First-principles data

Cu<sub>4</sub>ZrTe<sub>4</sub> in I-42m / r2SCAN+rVV10 / hole effective mass m<sub>h</sub>* in the (001) plane 0.79 m_e / hole effective mass along the c axis 1.4 m_e
C<sub>14</sub>H<sub>18</sub>O<sub>2</sub> in P-1 / r2SCAN+rVV10 / distance to the convex hull 159 meV per atom / atomisation energy per atom 4.74 eV per atom / theoretical density 1.31 g cm⁻³
Mg<sub>2</sub>IrP in Amm2 / r²SCAN / bulk modulus K 90 GPa
Mn2FeZn in P4mm / r²SCAN / real dielectric function ε<sub>1</sub>(633 nm) -7.5 / dielectric loss factor ε″ at 633 nm wavelength 17
Sc2HfTiP4 in P2/m / r²SCAN / avg. Bader vol. (Sc) 10.4 Å^3 / avg. Bader vol. (Hf) 12.9 Å^3 / avg. Bader vol. (Ti) 10.1 Å^3 / avg. Bader vol. (P) 24.3 Å^3
Ca<sub>5</sub>RhAu<sub>4</sub> in P4/mmm / r²SCAN / electron occupation of the 4d subshell per rhodium atom 9.0 / occupied Rh 4d band centre relative to E<sub>F</sub> -1.61 eV / electron occupation of the 5d subshell per gold atom 9.8 / occupied Au 5d band centre relative to E<sub>F</sub> -4.78 eV
La<sub>6</sub>CoIrSn<sub>2</sub> in C2/m / r²SCAN / average QTAIM charge of La 1.23 e / average QTAIM charge of Co -1.52 e / average QTAIM charge of Ir -1.91 e / average QTAIM charge of Sn -1.96 e
V6AuGa in Pm-3 / r²SCAN / shear modulus 79.5 GPa / modulus of elasticity in tension 202 GPa / lateral contraction ratio ν 0.27 / theoretical density 8.36 g cm⁻³ / B 148 GPa / universal anisotropic index 0.22
Y<sub>2</sub>Cu<sub>15</sub>Al<sub>2</sub> in R-3m / r²SCAN / average QTAIM charge of Y 1.76 e / average QTAIM charge of Cu -0.37 e / average QTAIM charge of Al 1.00 e
Pd<sub>8</sub>CuGe<sub>2</sub> in Immm / r²SCAN / nearest-neighbour Pd–Ge distance 2.58 angstrom / nearest-neighbour Pd–Cu distance 2.61 angstrom
ScCuGe in P6<sub>3</sub>mc / r²SCAN / electron occupation of the 4p subshell per germanium atom 3.5 / occupied Ge 4p band centre relative to E<sub>F</sub> -3.29 eV
YScIr<sub>2</sub> in Cmmm / r²SCAN / mean atomic volume 18.3 Å³/atom
LaCu<sub>4</sub>In<sub>8</sub> in I4/mmm / r²SCAN / product of resistivity and electron mean free path along the least favourable axis 16.0 ×10⁻¹⁶ Ω m²
C<sub>2</sub>H<sub>12</sub>F<sub>4</sub>N<sub>2</sub>O<sub>2</sub>V in P2<sub>1</sub> / r2SCAN+U+rVV10 / distance to the convex hull 62 meV per atom / theoretical density 2.05 g cm⁻³
Y<sub>2</sub>NiPtSi<sub>4</sub> in Amm2 / r²SCAN / product of resistivity and electron mean free path along the least favourable axis 24.2 ×10⁻¹⁶ Ω m²
K2Ag2PuS4 in C2/m / r²SCAN / mean atomic volume 24.3 Å³/atom
BaSnAs in P4/nmm / r2SCAN+rVV10 / average QTAIM charge of Ba 1.33 e / average QTAIM charge of Sn 0.01 e / average QTAIM charge of As -1.34 e
YNi<sub>4</sub>ZnSn<sub>2</sub> in R-3m / r²SCAN / bulk modulus K 117 GPa
HfFe4Si2 in Pnnm / r²SCAN / DOS at E<sub>F</sub> with SOC 0.42 per eV per atom / SOC-corrected cohesive energy 5.19 eV per atom
Sr<sub>2</sub>LaN<sub>2</sub> in R-3m / r2SCAN+rVV10 / avg. Bader vol. (Sr) 32.4 Å^3 / avg. Bader vol. (La) 20.1 Å^3 / avg. Bader vol. (N) 19.5 Å^3
Ag<sub>2</sub>CdSnSe<sub>3</sub>S in Cm / HSE06 / calculated band gap E<sub>g</sub> 0.82 eV
La<sub>3</sub>FeSn in Pm-3m / r²SCAN / average QTAIM charge of La 1.01 e / average QTAIM charge of Fe -1.08 e / average QTAIM charge of Sn -1.94 e
Sc<sub>4</sub>Pd<sub>3</sub>Sn in R-3m / r²SCAN / shear modulus 31.3 GPa / modulus of elasticity in tension 85.6 GPa / lateral contraction ratio ν 0.37 / theoretical density 6.75 g cm⁻³ / B 108 GPa / universal anisotropic index 0.42
Na2HoMoO4(PO4) in Ibca / r²SCAN / Na-site V<sub>zz</sub> -1.58 ×10²¹ V/m² / electric field gradient asymmetry η at the sodium nucleus 0.49 / modulus of the sodium nuclear quadrupole coupling e²Qq/h 3.98 MHz / highest pure quadrupole resonance frequency of sodium 2.07 MHz / Mo-site V<sub>zz</sub> -4.73 ×10²¹ V/m² / electric field gradient asymmetry η at the molybdenum nucleus 0.75
C<sub>28</sub>H<sub>12</sub>F<sub>4</sub>I<sub>2</sub>N<sub>2</sub> in P-1 / r2SCAN+rVV10 / modulus of the iodine nuclear quadrupole coupling e²Qq/h 2195 MHz / highest pure quadrupole resonance frequency of iodine 658 MHz
RbNaPa<sub>2</sub>S<sub>5</sub> in I4/mcm / r2SCAN+rVV10 / Pa 6d contribution to N(E<sub>F</sub>) in states per eV per Pa atom 0.10 / Pa 5f contribution to N(E<sub>F</sub>) in states per eV per Pa atom 0.69 / S 3p contribution to N(E<sub>F</sub>) in states per eV per S atom 0.018
CaCo<sub>2</sub>(P<sub>2</sub>O<sub>7</sub>)<sub>2</sub> in P1 / r2SCAN+U / electron density-of-states effective mass 13 m_e / 300 K effective density of conduction-band states N<sub>C</sub> 1.2e+21 cm⁻³ / energy separation to the next conduction band of the same spin 0.22 eV / hole effective mass m<sub>h</sub>* 14 m_e / density of states effective mass of holes 11 m_e / effective valence band density of states (300 K) 9e+20 cm⁻³
UHIBr in R3m / r2SCAN+rVV10 / net spin moment 0.00 μ_B/atom
SrPdAuSi2 in I-4m2 / r²SCAN / DOS at E<sub>F</sub> 0.41 per eV per atom
Sr<sub>2</sub>CoRhO<sub>5</sub> in Cmc2<sub>1</sub> / r2SCAN+U / elastic tensor component C<sub>11</sub> 252 GPa / elastic tensor component C<sub>12</sub> 54.6 GPa / elastic tensor component C<sub>13</sub> 69.5 GPa / elastic tensor component C<sub>22</sub> 79.3 GPa / elastic tensor component C<sub>23</sub> 61.5 GPa / elastic tensor component C<sub>33</sub> 127 GPa
Y<sub>3</sub>NiIn<sub>3</sub>Ge<sub>2</sub> in P-62m / r²SCAN / average QTAIM charge of Y 1.59 e / average QTAIM charge of Ni -0.89 e / average QTAIM charge of In -0.25 e / average QTAIM charge of Ge -1.56 e
CaAgBiTe3 in P21/m / r2SCAN+rVV10 / bulk modulus K 39 GPa